Calculated properties

formula & symmetry & functional & electron DOS effective mass [m_e] & Nc at 300 K [cm⁻³] & E_CB2 − E_CB1 [eV] & effective mass of a hole (m*h) [m_e] & hole DOS effective mass [m_e] & NV (300 K) [cm⁻³] \\
\hline
mercury zinc sulfide HgZnS2 & Pna21 & r2SCAN meta-GGA & 0.13 & 1.1e+18 & 1.15 & 1.0 & 1.5 & 4.4e+19 \\
C12H14BiBr5N2 & P21/c & r²SCAN+rVV10 & 4.2 & 2.2e+20 & 0.00 & 1.1 & 2.2 & 8e+19 \\